Relaxed structures from a DFT study of these cases:
- O on N's site with added H near the interface of Al2SiO5 on GaN(0001)
- O on N's site near the interface of Al2SiO5 on GaN(0001)

They can include metastable forms and reference structures, such as a clean host or a free molecule. Learned potentials proposed many of the starting structures, and made any amorphous part.

A periodic cell (Al30Ga75H4N74O77Si15, net moment 1 μB), relaxed in r2SCAN:
275
Lattice="11.4785 0 0 -0.4415 11.47 0 0.5053 -0.5656 23.5528" pbc="T T T"
N 3.59 0.923 0.024
N 7.241 8.606 0.033
N 0.998 10.135 0.034
N 0.47 1.664 0.055
N 2.698 3.964 0.078
N 8.078 5.553 0.069
N 10.285 7.846 0.055
N 9.385 10.872 0.069
Ga 8.461 0.725 0.493
Ga 5.389 1.495 0.487
Ga 7.574 3.734 0.545
Ga 3.64 7.532 0.53
Ga 10.689 3.005 0.643
Ga 4.51 4.516 0.574
Ga 1.418 5.295 0.624
Ga 9.879 6.004 0.603
Ga 6.699 6.826 0.617
Ga 0.587 8.33 0.648
Ga 5.853 9.833 0.554
Ga 2.822 10.553 0.583
Ga 2.246 2.193 0.681
Ga 8.939 9.081 0.715
Ga -0.329 11.379 0.71
N 8.475 0.687 2.475
N 5.402 1.446 2.47
N 7.601 3.741 2.511
N 4.513 4.497 2.546
N 3.619 7.557 2.528
N 5.853 9.879 2.522
N 2.295 2.192 2.608
N 10.692 2.98 2.588
N 1.429 5.293 2.576
N 9.829 6.038 2.562
N 6.727 6.809 2.575
N 0.565 8.33 2.583
N 8.951 9.098 2.632
N 2.762 10.616 2.554
N -0.343 11.377 2.63
Ga 6.72 0.186 3.16
Ga 3.651 0.93 3.177
Ga 0.53 1.701 3.243
Ga 8.913 2.467 3.169
Ga 5.837 3.229 3.156
Ga 2.754 3.998 3.188
Ga 11.145 4.766 3.21
Ga 8.05 5.525 3.176
Ga 4.951 6.286 3.165
Ga 1.887 7.059 3.226
Ga 10.276 7.813 3.225
Ga 7.161 8.591 3.199
Ga 4.089 9.333 3.159
Ga 1.003 10.111 3.221
Ga 9.352 10.896 3.219
N 6.726 0.181 5.127
N 8.927 2.462 5.128
N 5.837 3.229 5.119
N 8.052 5.524 5.137
N 4.951 6.288 5.129
N 4.08 9.345 5.143
N 3.637 0.934 5.154
N 0.541 1.694 5.191
N 2.746 3.987 5.15
N 11.147 4.758 5.158
N 1.873 7.06 5.175
N 10.274 7.828 5.176
N 7.162 8.592 5.155
N 0.993 10.119 5.188
N 9.37 10.888 5.168
Ga 2.765 10.619 5.724
Ga 11.574 -0.086 5.825
Ga 8.489 0.69 5.79
Ga 5.404 1.456 5.769
Ga 2.309 2.212 5.803
Ga 10.688 2.978 5.785
Ga 7.603 3.737 5.762
Ga 4.514 4.507 5.767
Ga 1.434 5.268 5.792
Ga 9.821 6.035 5.775
Ga 6.713 6.797 5.765
Ga 3.646 7.558 5.788
Ga 0.559 8.334 5.822
Ga 8.93 9.098 5.792
Ga 5.841 9.867 5.78
N 8.499 0.687 7.743
N 5.381 1.452 7.723
N 10.698 2.975 7.739
N 7.602 3.732 7.719
N 4.502 4.508 7.724
N 1.436 5.274 7.744
N 9.834 6.037 7.721
N 6.704 6.797 7.72
N 3.641 7.565 7.74
N 5.821 9.872 7.74
N 11.576 -0.096 7.796
N 2.303 2.193 7.778
N 0.58 8.36 7.781
N 8.935 9.094 7.75
O 2.75 10.615 7.78
Ga 8.053 5.533 8.31
Ga 6.723 0.197 8.351
Ga 3.655 0.98 8.432
Ga 0.518 1.698 8.405
Ga 8.937 2.474 8.377
Ga 5.827 3.251 8.363
Ga 2.752 4.008 8.397
Ga 11.152 4.757 8.363
Ga 4.949 6.271 8.403
Ga 1.89 7.05 8.402
Ga 10.272 7.818 8.368
Ga 7.164 8.575 8.364
Ga 9.344 10.867 8.433
Ga 4.123 9.276 8.453
Ga 0.928 10.117 8.511
N 8.072 5.548 10.239
N 6.714 0.224 10.273
N 8.947 2.49 10.34
N 5.812 3.261 10.311
N 11.168 4.753 10.316
N 1.9 7.048 10.334
N 10.31 7.81 10.307
N 7.144 8.566 10.304
N 3.636 0.903 10.38
N 0.499 1.688 10.369
N 2.742 3.999 10.367
N 4.937 6.256 10.364
N 4.071 9.298 10.382
N 9.31 10.853 10.416
N 0.982 10.164 10.499
Ga 5.408 1.463 10.946
Ga 2.281 2.202 10.897
Ga 7.597 3.794 10.855
Ga 9.83 6.036 10.86
Ga 6.717 6.776 10.896
Ga 5.854 9.884 10.907
Ga 8.441 0.715 10.972
Ga 10.695 3.006 10.988
Ga 1.432 5.293 10.972
Ga 0.582 8.308 10.963
Ga 8.911 9.013 11.017
Ga 11.481 -0.064 11.073
Ga 4.5 4.502 11.053
Ga 3.64 7.513 11.129
Ga 2.816 10.584 11.13
H 9.006 8.639 12.495
O 6.004 10.353 12.615
O 7.565 3.838 12.704
O 9.791 5.68 12.709
O 6.838 6.415 12.684
O 8.344 1.091 12.842
O 5.451 1.818 12.802
O 2.231 2.092 12.757
O 0.966 8.176 12.771
O 11.082 0.377 12.923
O 11.097 3.16 12.896
O 4.158 4.163 12.925
O 1.186 5.454 12.874
O 3.572 7.078 12.908
O 3.308 10.417 12.891
Al 7.107 2.268 13.413
Al 0.612 1.783 13.527
Al 11.137 4.836 13.498
Al 8.188 5.435 13.511
Al 3.864 2.243 13.612
Al 2.15 6.661 13.803
Al 9.498 0.19 13.899
O 8.135 10.098 14.017
Si 6.448 10.086 14.104
Si 0.549 8.825 14.196
Al 6.347 7.048 14.291
O 1.328 10.213 14.443
Si 2.871 10.792 14.383
Si 4.275 4.767 14.458
O 10.49 8.888 14.478
O 3.462 0.89 14.642
O 8.123 7.039 14.628
O 5.938 8.657 14.634
O 8.754 4.479 14.881
O 5.559 5.601 14.855
Al 8.831 8.638 14.855
O 7.1 2.413 15.082
O 4.082 3.253 15.145
O 2.949 5.518 15.111
O 1.154 7.548 15.097
O 6.47 -0.27 15.162
O 0.788 1.738 15.2
O 11.194 5.249 15.274
O 9.725 0.761 15.477
O 3.549 10.276 15.847
Si 9.761 4.759 16.035
Al 0.094 6.758 16.445
O 8.629 9.246 16.425
Al 1.057 0.825 16.578
Si 6.665 2.448 16.578
Al 5.609 -0.363 16.653
O 5.297 1.531 16.844
Al 3.616 2.413 16.763
O 10.106 3.371 16.86
O 0.753 10.579 16.877
Al 9.488 1.384 17.02
O 1.778 3.519 16.977
Al 2.782 5.058 16.976
O 9.693 6.117 16.96
O 6.608 3.903 17.221
O 2.683 0.982 17.304
O 1.46 6.188 17.429
O 11.151 8.153 17.413
Al 2.653 10.642 17.396
O 7.765 1.609 17.522
Al 0.239 3.247 17.707
O 3.889 6.62 17.691
O 6.708 6.793 17.725
O 4.009 3.898 17.758
Si 8.142 9.712 17.836
O 6.528 10.138 17.756
O 11.31 1.396 17.887
Si 0.384 9.429 17.978
O 9.359 -0.269 18.241
Al 8.427 6.742 18.229
O 2.02 9.065 18.199
O 4.207 10.816 18.217
Si 5.32 6.908 18.519
Al 2.411 7.336 18.452
Al 5.565 4.09 18.597
O 8.435 8.453 18.828
O 11.316 4.11 19.162
Al 5.439 10.072 19.217
O 11.236 10.201 19.214
Al 10.745 0.157 19.257
O 8.819 5.311 19.269
O 4.962 8.312 19.273
Al 7.54 1.727 19.38
O 9.166 2.542 19.424
O 5.385 5.595 19.547
O 6.201 2.818 19.633
Si 9.754 4.089 19.656
O 7.087 0.081 19.958
O 2.066 6.966 20.054
O 10.68 0.904 20.906
O 5.353 10.024 21.08
O 1.745 -0.372 21.294
O 7.67 1.975 21.334
O 1.418 2.565 21.296
O 10.114 3.809 21.284
O 2.33 4.724 21.297
O 9.391 7.302 21.288
O 6.358 7.497 21.336
O 8.045 9.858 21.333
O 4.611 2.609 21.408
O 0.237 8.645 21.445
O 2.934 9.049 21.354
Al 9.437 2.139 21.544
Si 6.243 2.933 21.508
O 6.701 4.477 21.492
Al 5.674 5.874 21.5
O 0.278 6.019 21.461
Si 2.425 6.351 21.492
O 4.056 6.679 21.497
Al 4.611 8.436 21.521
Si 6.758 10.804 21.472
Al 0.46 4.229 21.557
Al 7.934 8.14 21.684
Al 0.833 0.99 21.753
Al 3.051 3.203 21.784
Si 10.875 7.313 21.85
Si 1.523 9.591 21.809
H 4.045 0.358 22.555
H 8.545 4.999 22.601
H 9.894 10.229 22.602
N 7.182 -0.34 23.245
N 9.469 1.933 23.432
N 6.318 2.692 23.41
N 2.316 6.52 23.362
N 11.695 4.168 23.503
N 5.478 5.715 23.522
N 4.633 8.736 23.489

A periodic cell (Al30Ga75H4N74O77Si15, charge +1), relaxed in r2SCAN:
275
Lattice="11.4785 0 0 -0.4415 11.47 0 0.5053 -0.5656 23.5528" pbc="T T T"
N 3.588 0.923 0.033
N 7.239 8.608 0.041
N 0.997 10.136 0.043
N 0.469 1.665 0.061
N 2.697 3.964 0.084
N 8.075 5.554 0.076
N 10.284 7.847 0.063
N 9.383 10.873 0.077
Ga 8.46 0.726 0.491
Ga 5.387 1.496 0.49
Ga 7.572 3.735 0.542
Ga 3.639 7.533 0.527
Ga 10.686 3.006 0.64
Ga 4.509 4.516 0.575
Ga 1.417 5.295 0.622
Ga 9.878 6.004 0.602
Ga 6.697 6.828 0.617
Ga 5.851 9.834 0.554
Ga 2.82 10.553 0.584
Ga 2.244 2.194 0.683
Ga 0.586 8.33 0.651
Ga 8.938 9.081 0.716
Ga -0.33 11.38 0.712
N 8.473 0.688 2.479
N 5.399 1.446 2.48
N 7.6 3.741 2.515
N 3.618 7.56 2.535
N 5.85 9.88 2.53
N 2.294 2.192 2.615
N 10.691 2.98 2.591
N 4.511 4.498 2.552
N 1.428 5.294 2.58
N 9.827 6.039 2.566
N 6.725 6.81 2.58
N 0.563 8.332 2.591
N 8.949 9.1 2.638
N 2.759 10.617 2.563
N -0.344 11.378 2.636
Ga 6.719 0.187 3.16
Ga 3.648 0.931 3.178
Ga 0.527 1.703 3.24
Ga 8.911 2.469 3.165
Ga 5.836 3.231 3.154
Ga 2.752 3.999 3.185
Ga 11.143 4.767 3.206
Ga 8.048 5.526 3.173
Ga 4.949 6.286 3.162
Ga 1.886 7.059 3.224
Ga 10.274 7.813 3.223
Ga 7.16 8.591 3.196
Ga 4.087 9.334 3.157
Ga 1 10.113 3.22
Ga 9.35 10.898 3.216
N 6.723 0.182 5.13
N 8.925 2.464 5.128
N 5.835 3.23 5.121
N 8.049 5.526 5.138
N 4.948 6.29 5.13
N 3.634 0.933 5.165
N 0.539 1.696 5.193
N 2.745 3.988 5.152
N 11.145 4.759 5.157
N 1.87 7.061 5.178
N 10.271 7.83 5.177
N 7.159 8.594 5.156
N 4.076 9.348 5.151
N 0.991 10.121 5.195
N 9.368 10.89 5.169
Ga 2.761 10.619 5.713
Ga 11.569 -0.083 5.819
Ga 8.488 0.693 5.786
Ga 5.404 1.458 5.766
Ga 2.305 2.216 5.8
Ga 10.685 2.98 5.78
Ga 7.601 3.738 5.758
Ga 4.512 4.509 5.763
Ga 1.431 5.268 5.787
Ga 9.818 6.035 5.769
Ga 6.711 6.798 5.76
Ga 3.643 7.557 5.784
Ga 0.556 8.333 5.817
Ga 8.927 9.099 5.787
Ga 5.841 9.869 5.776
N 8.499 0.688 7.74
N 5.378 1.45 7.721
N 10.697 2.976 7.734
N 7.599 3.731 7.716
N 4.499 4.509 7.721
N 1.435 5.271 7.739
N 9.833 6.039 7.715
N 6.701 6.799 7.716
N 3.637 7.569 7.737
N 8.931 9.097 7.745
N 5.816 9.876 7.737
N 11.578 -0.094 7.79
N 2.303 2.191 7.776
N 0.582 8.364 7.777
O 2.745 10.618 7.785
Ga 6.725 0.199 8.349
Ga 8.051 5.534 8.307
Ga 3.657 0.989 8.43
Ga 0.514 1.703 8.4
Ga 8.936 2.477 8.375
Ga 5.825 3.254 8.362
Ga 2.751 4.01 8.396
Ga 11.15 4.758 8.36
Ga 4.948 6.272 8.402
Ga 1.887 7.046 8.397
Ga 10.268 7.819 8.361
Ga 7.161 8.575 8.361
Ga 4.129 9.271 8.45
Ga 9.342 10.868 8.427
Ga 0.918 10.117 8.502
N 8.07 5.548 10.232
N 6.712 0.226 10.266
N 8.947 2.49 10.335
N 5.809 3.263 10.306
N 11.166 4.754 10.309
N 1.893 7.05 10.324
N 10.304 7.813 10.294
N 7.139 8.569 10.299
N 3.634 0.903 10.369
N 0.499 1.691 10.358
N 2.74 4.002 10.363
N 4.933 6.26 10.359
N 4.064 9.303 10.37
N 9.309 10.855 10.403
N 0.982 10.169 10.476
Ga 5.408 1.465 10.943
Ga 2.28 2.207 10.893
Ga 7.596 3.795 10.855
Ga 9.828 6.038 10.857
Ga 6.715 6.777 10.895
Ga 5.851 9.887 10.906
Ga 8.44 0.716 10.969
Ga 10.694 3.009 10.987
Ga 1.428 5.296 10.973
Ga 0.574 8.311 10.951
Ga 8.907 9.015 11.009
Ga 11.478 -0.058 11.06
Ga 4.499 4.507 11.057
Ga 3.631 7.515 11.122
Ga 2.812 10.586 11.127
H 9.019 8.648 12.485
O 6.001 10.359 12.609
O 2.235 2.082 12.745
O 7.567 3.831 12.7
O 9.79 5.676 12.699
O 6.835 6.407 12.678
O 0.946 8.196 12.747
O 8.349 1.084 12.833
O 5.453 1.815 12.794
O 11.088 0.371 12.904
O 11.104 3.158 12.884
O 4.157 4.161 12.92
O 1.181 5.456 12.868
O 3.561 7.08 12.896
O 3.301 10.413 12.879
Al 7.112 2.262 13.414
Al 0.615 1.778 13.523
Al 11.132 4.833 13.501
Al 8.189 5.431 13.511
Al 3.866 2.234 13.611
Al 2.159 6.642 13.813
Al 9.502 0.178 13.893
O 8.134 10.089 14.008
Si 6.447 10.081 14.099
Si 0.545 8.823 14.184
Al 6.348 7.043 14.288
O 1.329 10.207 14.438
Si 2.872 10.783 14.38
Si 4.282 4.755 14.459
O 10.486 8.889 14.473
O 3.465 0.88 14.632
O 8.124 7.033 14.618
O 5.932 8.651 14.616
O 5.567 5.591 14.848
O 8.774 4.471 14.869
Al 8.831 8.632 14.858
O 7.107 2.411 15.081
O 4.087 3.243 15.141
O 2.956 5.51 15.108
O 1.152 7.541 15.076
O 6.474 -0.274 15.158
O 0.794 1.737 15.193
O 11.199 5.248 15.273
O 9.731 0.76 15.466
O 3.553 10.27 15.841
Si 9.766 4.756 16.038
Al 0.095 6.76 16.44
O 8.617 9.239 16.423
Al 1.067 0.838 16.581
Si 6.677 2.447 16.579
Al 5.615 -0.368 16.653
O 5.31 1.529 16.844
Al 3.634 2.411 16.769
O 10.109 3.374 16.869
O 0.759 10.589 16.875
Al 9.497 1.371 17.015
O 1.775 3.521 16.988
Al 2.781 5.055 16.984
O 9.692 6.118 16.957
O 6.617 3.902 17.221
O 2.695 0.986 17.3
O 1.462 6.193 17.424
O 11.152 8.162 17.395
Al 2.656 10.642 17.391
O 7.779 1.612 17.524
Al 0.238 3.251 17.723
O 3.89 6.621 17.695
O 6.706 6.795 17.729
O 4.018 3.9 17.753
Si 8.142 9.709 17.837
O 6.529 10.139 17.758
O 11.311 1.398 17.889
Si 0.387 9.433 17.971
O 9.366 -0.272 18.234
Al 8.427 6.744 18.229
O 2.022 9.065 18.193
O 4.209 10.814 18.213
Si 5.319 6.91 18.524
Al 2.411 7.338 18.451
Al 5.574 4.094 18.597
O 8.438 8.453 18.831
O 11.316 4.11 19.183
Al 5.439 10.074 19.219
O 11.242 10.198 19.213
Al 10.749 0.153 19.258
O 8.817 5.315 19.272
O 4.962 8.313 19.286
Al 7.539 1.725 19.382
O 9.162 2.545 19.45
O 6.202 2.82 19.637
O 5.387 5.595 19.552
Si 9.75 4.095 19.669
O 7.091 0.077 19.959
O 2.068 6.967 20.054
O 10.68 0.901 20.909
O 5.35 10.029 21.086
O 1.748 -0.37 21.304
O 7.661 1.964 21.345
O 1.416 2.566 21.304
O 10.109 3.818 21.298
O 2.329 4.724 21.304
O 9.39 7.299 21.298
O 6.357 7.496 21.346
O 8.045 9.861 21.345
O 4.61 2.604 21.416
O 2.931 9.044 21.365
Al 9.433 2.141 21.536
Si 6.24 2.93 21.508
O 6.699 4.474 21.501
Al 5.673 5.873 21.498
O 0.285 6.024 21.47
Si 2.421 6.352 21.493
O 4.054 6.678 21.506
Al 4.612 8.435 21.517
O 0.233 8.649 21.454
Si 6.757 10.806 21.476
Al 0.458 4.23 21.553
Al 7.934 8.141 21.687
Al 0.831 0.99 21.756
Al 3.05 3.202 21.786
Si 1.522 9.592 21.814
Si 10.875 7.315 21.855
H 4.043 0.358 22.565
H 8.542 5.001 22.608
H 9.893 10.229 22.61
N 7.18 -0.342 23.256
N 9.466 1.933 23.433
N 6.315 2.691 23.42
N 2.316 6.521 23.372
N 11.693 4.169 23.507
N 5.477 5.715 23.531
N 4.632 8.738 23.496

A periodic cell (Al30Ga75H4N74O77Si15, charge +1), relaxed in HSE06:
275
Lattice="11.4785 0 0 -0.4415 11.47 0 0.5053 -0.5656 23.5528" pbc="T T T"
N 3.585 0.925 0.045
N 0.467 1.665 0.07
N 2.695 3.963 0.098
N 8.073 5.552 0.086
N 10.282 7.847 0.077
N 7.236 8.602 0.058
N 0.994 10.137 0.057
N 9.379 10.871 0.086
Ga 8.458 0.727 0.491
Ga 5.385 1.495 0.494
Ga 7.572 3.732 0.544
Ga 3.635 7.534 0.532
Ga 10.683 3.005 0.644
Ga 4.508 4.514 0.581
Ga 1.418 5.298 0.63
Ga 9.872 6.006 0.615
Ga 6.693 6.823 0.627
Ga 5.85 9.834 0.56
Ga 2.817 10.555 0.595
Ga 2.24 2.194 0.692
Ga 0.585 8.331 0.66
Ga 8.935 9.081 0.726
Ga -0.335 11.381 0.719
N 8.47 0.689 2.482
N 5.397 1.445 2.485
N 7.598 3.739 2.518
N 3.616 7.561 2.541
N 5.847 9.88 2.535
N 2.292 2.192 2.623
N 10.688 2.98 2.595
N 4.51 4.497 2.558
N 1.426 5.295 2.587
N 9.824 6.039 2.576
N 6.722 6.809 2.589
N 0.561 8.333 2.599
N 8.946 9.1 2.645
N 2.757 10.618 2.572
N -0.347 11.379 2.642
Ga 6.717 0.187 3.163
Ga 3.647 0.932 3.183
Ga 0.524 1.703 3.244
Ga 8.909 2.468 3.168
Ga 5.835 3.23 3.156
Ga 2.75 4 3.189
Ga 11.141 4.766 3.209
Ga 8.045 5.524 3.177
Ga 4.946 6.286 3.166
Ga 1.884 7.06 3.228
Ga 10.271 7.814 3.228
Ga 7.156 8.591 3.2
Ga 4.085 9.334 3.162
Ga 0.997 10.114 3.225
Ga 9.346 10.899 3.22
N 6.721 0.182 5.133
N 8.923 2.464 5.13
N 5.833 3.23 5.123
N 8.046 5.525 5.141
N 4.946 6.29 5.133
N 3.632 0.933 5.169
N 0.537 1.696 5.196
N 2.743 3.988 5.155
N 11.143 4.759 5.159
N 1.869 7.062 5.181
N 10.269 7.83 5.181
N 7.156 8.594 5.16
N 4.074 9.349 5.156
N 0.99 10.122 5.199
N 9.365 10.891 5.172
Ga 2.759 10.62 5.714
Ga 11.567 -0.082 5.819
Ga 8.485 0.694 5.787
Ga 5.403 1.459 5.768
Ga 2.303 2.216 5.799
Ga 10.683 2.98 5.78
Ga 7.598 3.738 5.759
Ga 4.51 4.509 5.764
Ga 1.429 5.268 5.787
Ga 9.816 6.035 5.768
Ga 6.709 6.798 5.761
Ga 3.642 7.557 5.786
Ga 0.554 8.333 5.817
Ga 8.925 9.1 5.787
Ga 5.839 9.869 5.778
N 8.496 0.689 7.74
N 5.377 1.45 7.722
N 10.694 2.976 7.733
N 7.597 3.731 7.716
N 4.498 4.508 7.721
N 1.433 5.272 7.737
N 9.83 6.039 7.714
N 6.699 6.799 7.716
N 3.636 7.569 7.738
N 8.929 9.098 7.744
N 5.813 9.876 7.739
N 11.576 -0.092 7.788
N 2.302 2.191 7.775
N 0.579 8.365 7.775
O 2.744 10.62 7.786
Ga 6.723 0.199 8.349
Ga 8.049 5.533 8.303
Ga 3.656 0.991 8.428
Ga 0.513 1.704 8.396
Ga 8.934 2.478 8.373
Ga 5.825 3.254 8.361
Ga 2.749 4.01 8.392
Ga 11.148 4.759 8.354
Ga 4.947 6.271 8.399
Ga 1.884 7.047 8.391
Ga 10.266 7.819 8.355
Ga 7.159 8.576 8.357
Ga 4.127 9.271 8.449
Ga 9.341 10.871 8.422
Ga 0.915 10.117 8.497
N 8.069 5.546 10.226
N 6.709 0.227 10.267
N 8.947 2.492 10.332
N 5.809 3.263 10.305
N 11.165 4.755 10.301
N 1.889 7.051 10.316
N 10.303 7.812 10.287
N 7.135 8.57 10.294
N 3.635 0.907 10.364
N 0.5 1.694 10.353
N 2.737 4.003 10.358
N 4.933 6.258 10.355
N 4.062 9.303 10.369
N 9.308 10.86 10.396
N 0.979 10.172 10.466
Ga 9.827 6.037 10.848
Ga 5.408 1.468 10.943
Ga 2.279 2.208 10.89
Ga 7.596 3.795 10.854
Ga 6.717 6.775 10.889
Ga 0.572 8.313 10.943
Ga 5.848 9.887 10.905
Ga 8.439 0.719 10.964
Ga 10.696 3.01 10.981
Ga 1.425 5.298 10.965
Ga 8.906 9.018 10.995
Ga 11.477 -0.054 11.052
Ga 4.496 4.505 11.05
Ga 3.626 7.511 11.113
Ga 2.809 10.59 11.119
H 9.025 8.657 12.477
O 5.997 10.348 12.611
O 2.235 2.081 12.741
O 7.569 3.828 12.699
O 9.792 5.67 12.686
O 6.847 6.405 12.67
O 0.943 8.202 12.737
O 8.345 1.085 12.827
O 5.454 1.82 12.794
O 11.085 0.379 12.894
O 11.111 3.16 12.876
O 4.155 4.157 12.916
O 1.176 5.456 12.859
O 3.549 7.072 12.883
O 3.287 10.438 12.874
Al 7.113 2.263 13.419
Al 0.615 1.779 13.519
Al 11.129 4.833 13.495
Al 8.198 5.429 13.503
Al 3.864 2.234 13.608
Al 2.159 6.631 13.804
Al 9.5 0.183 13.885
O 8.141 10.089 13.995
Si 6.457 10.075 14.094
Si 0.548 8.814 14.177
Al 6.361 7.037 14.278
O 1.337 10.191 14.445
Si 2.867 10.789 14.378
Si 4.285 4.753 14.451
O 10.492 8.879 14.466
O 3.457 0.886 14.634
O 8.133 7.03 14.607
O 5.95 8.643 14.607
O 5.567 5.592 14.828
Al 8.836 8.631 14.846
O 8.792 4.476 14.859
O 7.118 2.406 15.088
O 4.098 3.242 15.135
O 2.961 5.502 15.103
O 1.155 7.53 15.06
O 6.488 -0.291 15.162
O 0.79 1.723 15.187
O 11.205 5.252 15.266
O 9.724 0.762 15.456
O 3.561 10.279 15.831
Si 9.778 4.76 16.031
Al 0.107 6.76 16.432
O 8.61 9.24 16.407
Al 5.625 -0.376 16.649
Al 1.09 0.85 16.582
Si 6.691 2.439 16.586
O 5.328 1.518 16.842
Al 3.659 2.403 16.758
O 10.114 3.38 16.862
O 0.788 10.602 16.882
Al 9.503 1.347 17.012
O 1.771 3.516 16.981
Al 2.781 5.043 16.978
O 9.702 6.117 16.952
O 6.611 3.888 17.232
O 2.716 0.991 17.3
O 1.472 6.192 17.417
O 11.173 8.171 17.373
Al 2.668 10.642 17.382
O 7.795 1.617 17.539
Al 11.713 3.25 17.711
O 4.017 3.888 17.747
O 3.896 6.608 17.703
O 6.712 6.775 17.751
Si 8.153 9.7 17.828
O 6.543 10.135 17.769
O 11.313 1.395 17.88
Si 0.408 9.435 17.962
O 9.382 -0.283 18.223
Al 8.437 6.733 18.228
O 2.035 9.059 18.183
O 4.223 10.8 18.203
Si 5.322 6.896 18.535
Al 2.42 7.33 18.452
Al 5.566 4.084 18.603
O 8.458 8.443 18.811
O 11.321 4.102 19.172
Al 5.446 10.057 19.216
O 11.259 10.199 19.202
Al 10.761 0.149 19.251
O 8.84 5.314 19.272
O 4.969 8.302 19.284
Al 7.541 1.729 19.399
O 9.165 2.548 19.476
O 6.198 2.816 19.65
O 5.377 5.583 19.561
Si 9.768 4.094 19.669
O 7.103 0.078 19.977
O 2.072 6.964 20.054
O 10.69 0.902 20.902
O 5.35 10.02 21.08
O 1.745 -0.373 21.322
O 1.42 2.57 21.325
O 10.129 3.824 21.298
O 2.324 4.727 21.323
O 9.393 7.299 21.319
O 7.66 1.976 21.354
O 4.609 2.618 21.427
O 6.349 7.491 21.363
O 2.925 9.04 21.385
O 8.035 9.841 21.357
Al 9.437 2.148 21.526
Si 6.238 2.935 21.516
O 6.688 4.478 21.513
Al 5.659 5.872 21.514
O 0.307 6.037 21.492
Si 2.404 6.357 21.502
O 4.043 6.679 21.519
Al 4.606 8.433 21.534
O 0.23 8.653 21.472
Si 6.755 10.793 21.48
Al 0.466 4.234 21.583
Al 7.928 8.127 21.709
Al 0.831 0.993 21.764
Al 3.05 3.208 21.803
Si 1.519 9.592 21.831
Si 10.877 7.319 21.873
H 4.037 0.36 22.579
H 8.539 5 22.62
H 9.89 10.225 22.622
N 7.177 -0.346 23.257
N 9.466 1.933 23.429
N 6.314 2.69 23.427
N 2.314 6.524 23.384
N 11.691 4.173 23.526
N 5.472 5.715 23.544
N 4.629 8.741 23.509
